Compound & System & Method & Remark & Result \\
\hline
reaction Rh(C2H4)2(Cp)* + O* → Rh(C2H4)2* + cyclo[CH(O)CHCHCHCH]* on Rh(211) & - & harmonic transition-state theory on r²SCAN+rVV10//rev-vdW-DF2 & the same calculation in rev-vdW-DF2 missed its lab check on barriers; the barrier may be far too high, as the path may not begin at the reactant's lowest pose; only an estimate, as no saddle converged; the slab's lower magnetic state isn't used & log10(k$_f$/s⁻¹) at 200 °C, per site at unit coverages 5.0; log10(k$_f$/s⁻¹) at 300 °C, per site at unit coverages 6.5; log10(k$_f$/s⁻¹) at 400 °C, per site at unit coverages 7.5 \\
loss of Cl from Al(CH$_3$CH(CH$_2$)CH$_3$)2Cl* to form Al(CH$_3$CH(CH$_2$)CH$_3$)2* + Cl* on the Al-terminated (110) facet of γ-phase TiAl & - & harmonic transition-state theory on rev-vdW-DF2 & this method missed its lab check on barriers & base-10 logarithm of the forward reaction rate constant in s⁻¹ at 200 °C 10.8; base-10 logarithm of the forward reaction rate constant in s⁻¹ at 300 °C 11.1; base-10 logarithm of the forward reaction rate constant in s⁻¹ at 400 °C 11.4; log10 of the reverse reaction rate per site in s⁻¹ at unit coverages and 300 °C 11.8; base-10 logarithm of the reactive sticking coefficient at 300 °C 0.0 \\
cleavage of cyclo[C(CH$_2$CH$_3$)(SiH$_2$)CHCHCHCH]* into (EtCp)* and SiH$_2$* on the Si-terminated (011) facet of IrSi (cell edges b < a < c) & - & harmonic transition-state theory on optB88-vdW//rev-vdW-DF2 & the same calculation in rev-vdW-DF2 missed its lab check on barriers & base-10 logarithm of the forward reaction rate constant in s⁻¹ at 200 °C 2.5; base-10 logarithm of the forward reaction rate constant in s⁻¹ at 300 °C 4.4; base-10 logarithm of the forward reaction rate constant in s⁻¹ at 400 °C 5.8; log10 of the reverse reaction rate per site in s⁻¹ at unit coverages and 300 °C 3.3 \\
the reaction CCO* → C2* + O* on Ru(0001) precovered with 13.8 O per nm² & 1.02 nm² cell & harmonic transition-state theory on r²SCAN+rVV10//rev-vdW-DF2 & the same calculation in rev-vdW-DF2 missed its lab check on clean surfaces' barriers & base-10 logarithm of the forward reaction rate constant in s⁻¹ at 200 °C -35.1; base-10 logarithm of the forward reaction rate constant in s⁻¹ at 300 °C -26.9; base-10 logarithm of the forward reaction rate constant in s⁻¹ at 400 °C -21.1; log10 of the reverse reaction rate per site in s⁻¹ at unit coverages and 300 °C 4.6 \\